Simulation summary

[DD-PBE0 on HSE06 geometries] wurtzite GaN in P63mc, interstitial Au, charge +2, spin 1/2, about Cs symmetry, nucleus: N with 4 Ga at 1.92 to 1.95 Å, 2.91 Å from the atom with the most spin, mean of 2 alike (remark: the sign means little, as η is near 1): quadrupolar coupling constant C_Q for nitrogen-14 = 0.45 MHz
[r²SCAN on HSE06 geometries] β-silicon nitride, Tc at the Si position, charge +1, spin 1, about Cs symmetry, nucleus: N with 2 Si at 1.76 Å and 1 Tc at 1.92 Å, 1.92 Å from the atom with the most spin: quadrupolar coupling constant C_Q for nitrogen-14 = -1.48 MHz, atomic spin population (Voronoi partitioning) = 0.147 electrons
[r²SCAN on HSE06 geometries] wurtzite aluminum nitride in No. 186, Ni at the Al position, charge -2, spin 1/2, about Cs symmetry, nucleus: N with 3 Al at 1.81 to 1.83 Å and 1 Ni at 2.07 Å, 2.07 Å from the atom with the most spin, mean of 2 alike (remark: the sign means little, as η is near 1): quadrupolar coupling constant C_Q for nitrogen-14 = 0.51 MHz
[HSE06] h-boron nitride, antisite N on the B sublattice, at the measured lattice, charge -1, spin 1/2, about Cs symmetry, nucleus: N with 2 B at 1.38 Å, 2.19 Å from the atom with the most spin (remark: a lower, rearranged state exists; the sign means little, as η is near 1): quadrupolar coupling constant C_Q for nitrogen-14 = -2.09 MHz, asymmetry of the EFG tensor = 0.96